AlB3N4 in P-43m was studied in rSCAN, where its average volume per atom equals 6.9 A^3/atom.
Within GFN1-xTB (tight binding), Sn6C in P-31c is found to have an average volume per atom of 17.7 A^3/atom.